Computed values

RhIn2 (I4/mcm) | optB88-vdW | atomic volume 21 Å³/atom